First-principles data

We ran LAK on r²SCAN geometries on an In atom (bonded to 4 O and 1 H; to 5 O without the defect; 2.00 Å from the defect) at an O vacancy holding one H (charge +1; as H on metal; the missing O was bonded to 3 In and 1 Zn; nearest metals Zn at 2.0 Å, In at 2.3 Å, In at 2.4 Å, In at 2.8 Å and In at 2.8 Å) in amorphous In-Ga-Zn oxide (In:Ga:Zn = 5:1:6) (remark: such values missed their lab check, which had only other elements; a learned potential made the glass; the sign means little, as η is near 1) and found that its ¹¹⁵In quadrupole coupling C_Q (eQV_zz/h) is 145 MHz.

We ran r²SCAN on an In atom (bonded to 6 O; 3.95 Å from the defect) at an O vacancy with one H 2.6 Å away (charge -1; as H on metal; the missing O was bonded to 2 In and 1 Ga; the metals nearest to the vacant site are In at 1.4 Å, In at 1.9 Å, Ga at 2.2 Å, In at 3.4 Å and In at 3.4 Å) in amorphous In-Ga-O with In:Ga = 2:1 (remark: such values missed their lab check, which had only other elements; a learned potential made the glass; metals trap two of the electrons, and in HSE06 such forms are almost never as stable as charge +1; the sign means little, as η is near 1) and found that its ¹¹⁵In quadrupole coupling C_Q (eQV_zz/h) is 184 MHz and its quadrupolar asymmetry parameter η_Q is 0.92.